DFT results

Within RPBE//rev-vdW-DF2, the loss of one F atom from adsorbed Al(C2H5)F to the Al/Ni-terminated NiAl(110) surface, leaving Al(C2H5)* and F* (remark: the top lies below the separated reactants or products) is found to have an Ea from the adsorbed reactant of 0.61 eV.

Within RPBE//rev-vdW-DF2, the CH3CH(CH2)NCHCNC* → CH3C(CH2)NCHCNC* + H* step on the Ni-terminated δ-Ni2Si(100) slab (axes b < a < c) is found to have an Ea from the adsorbed reactant of 0.80 eV.

loss of a C atom from CH3C* to the Ir(111) surface, leaving CH3* + C* was studied in rev-vdW-DF2 (remark: this method missed its lab check), where its Ea from the adsorbed reactant equals 1.80 eV.

Within optB88-vdW//rev-vdW-DF2, the reaction Ru(Me-amd)(CO)* → Ru(CO)* + Me-amd* on Ru/Si-terminated CsCl-type RuSi(110) (Me-amd: N,N'-dimethylacetamidinate) (remark: the same calculation in rev-vdW-DF2 missed its lab check) is found to have an Ea from the adsorbed reactant of 0.79 eV.